{"compound": "Ba-Sr-Ca compound Ba4Sr3Ca2", "space_group": "C2/m", "system": "(010)-oriented surface, thickness t = 6.7 Å", "method": "r2SCAN", "density of states within about 0.2 eV of the Fermi level [states/eV per atom]": 1.397}
{"compound": "ZrIr2Pd", "space_group": "P4/mmm", "system": "neutral Pd vacancy, 32-atom cell", "method": "r2SCAN", "mean outward shift of the defect site's first shell of neighbours [Å]": -0.036, "largest shift of a host atom [Å]": 0.100}
{"compound": "Ni2AlO4 (nickel aluminum oxide)", "space_group": "I41/amd", "system": "Sn-for-Al substitution (Sn_Al), sublattice concentration 1/4", "method": "mBEEF", "density of states within about 0.4 eV of the Fermi level [states/eV per atom]": 0.389, "spin polarisation near the Fermi level [%]": 95.14, "net spin moment of the cell [μB]": 13, "largest spin moment on one atom [μB]": 1.461}
{"compound": "tetragonal double perovskite Ba2YTaO6", "method": "HSE06", "lattice constant a [Å]": 5.950, "lattice constant c [Å]": 8.463, "density [g/cm³]": 7.099, "mean distance to the nearest neighbour [Å]": 2.186, "mean distance from Ba to its 12 nearest neighbours [Å]": 2.986}
{"compound": "Ti4VGe3", "space_group": "I4/mcm", "method": "PBEsol", "volume [Å³ per atom]": 15.0}
{"compound": "In2Al3Ga3Te4S4", "space_group": "Cm", "method": "rVV10", "volume [Å³ per atom]": 28.0}
{"compound": "In2TeS4", "space_group": "I4/m", "method": "PET-OMat-S (machine-learned potential)", "lowest optical phonon at the zone centre (negative if imaginary) [cm⁻¹]": 60.94}
{"compound": "SnPt2STe5", "space_group": "Cm", "method": "HSE03", "calculated band gap [eV]": 0.00}
{"compound": "V-W-Al compound V3W2Al", "space_group": "P4/mmm", "method": "HSE06", "remark": "doubtful: it includes the strain energy of another functional's geometry", "formation energy [eV per atom]": -0.16}
{"compound": "Ca2GaSi (calcium gallium silicide)", "space_group": "Amm2", "system": "(010)-oriented surface, thickness t = 6.6 Å", "method": "vdW-DF-cx", "calculated band gap [eV]": 0.00}
{"compound": "1T-HfTe2", "space_group": "P-3m1", "system": "sheet, 2 layers", "method": "r2SCAN", "work function [eV]": 4.81}
{"compound": "LaCrS3 (lanthanum chromium sulfide)", "space_group": "Pnma", "system": "(001)-oriented surface, thickness t = 13.0 Å", "method": "PBEsol", "net magnetic moment [μB per atom]": 0.60}